ordered In0.6Ga0.2Al0.2P (space group Imm2, no. 44)
functional: GGA-PBEsol
remark: doubtful
average high-frequency dielectric constant: 10.49
isotropic average of the lattice thermal conductivity tensor at 300 K: 29.35 W/(m K)
average κ_L at 300 K (isotopically pure): 29.64 W/(m K)
n_avg (long-wavelength limit, mean over directions): 3.239

MgPb2Sn2Te5 (space group Imm2, no. 44)
functional: GGA-PBEsol
remark: doubtful
average high-frequency dielectric constant: 31.47
n_avg (long-wavelength limit, mean over directions): 5.610

In2SSe2 (space group Cc)
functional: GGA-PBEsol
remark: doubtful
average high-frequency dielectric constant: 7.449
n_avg (long-wavelength limit, mean over directions): 2.729

Rb2ZrCl2Br4 (space group C2/m, no. 12), +1% uniaxial strain along [010]
functional: GGA-PBEsol
average high-frequency dielectric constant: 3.474
n_avg (long-wavelength limit, mean over directions): 1.864

CdSiAsP (space group I212121)
functional: SOGGA
remark: doubtful
average high-frequency dielectric constant: 12.38
n_avg (long-wavelength limit, mean over directions): 3.518

ordered Pb2CdSe1.5S1.5 (space group C2, no. 5)
functional: r²SCAN
remark: doubtful
average high-frequency dielectric constant: 12.84
n_avg (long-wavelength limit, mean over directions): 3.584

Na2BaSiTe4 (space group I-42m, no. 121)
functional: GGA-PBEsol
remark: doubtful
average high-frequency dielectric constant: 6.390
n_avg (long-wavelength limit, mean over directions): 2.528

Cs2SeF2Cl4 (space group I4/mmm)
functional: r2SCAN+D3(BJ)-ATM
average high-frequency dielectric constant: 2.960
n_avg (long-wavelength limit, mean over directions): 1.720
birefringence (n_e − n_o): -0.211

pyrochlore-type indium disilicate
functional: HLE16
average high-frequency dielectric constant: 3.623
n_avg (long-wavelength limit, mean over directions): 1.903
birefringence (n_e − n_o): 0.000

Fr3CsAt4 (space group Im-3m, no. 229)
functional: GGA-PBEsol
average high-frequency dielectric constant: 4.015
n_avg (long-wavelength limit, mean over directions): 2.004
birefringence (n_e − n_o): 0.000

BeCd2Te3 (space group P3m1, no. 156)
functional: GGA-PBEsol
remark: doubtful
average high-frequency dielectric constant: 8.466
n_avg (long-wavelength limit, mean over directions): 2.910

In2LuAlS6 (space group R3)
functional: r²SCAN
average high-frequency dielectric constant: 7.035
n_avg (long-wavelength limit, mean over directions): 2.652
birefringence (n_e − n_o): -0.034

Cs2LaBiSe4 (space group P2/m, no. 10)
functional: SG4
average high-frequency dielectric constant: 6.841
n_avg (long-wavelength limit, mean over directions): 2.615

Cs2BrClF4 (space group P2/m, no. 10)
functional: GGA-PBEsol
average high-frequency dielectric constant: 2.315
n_avg (long-wavelength limit, mean over directions): 1.522

K3Na3Sb2AsH3 (space group R3, no. 146)
functional: r²SCAN
average high-frequency dielectric constant: 4.926
n_avg (long-wavelength limit, mean over directions): 2.220

Ca3In2O6 (space group I4/mmm, no. 139), at 6 GPa
functional: LDA
average high-frequency dielectric constant: 4.286
n_avg (long-wavelength limit, mean over directions): 2.070
birefringence (n_e − n_o): -0.050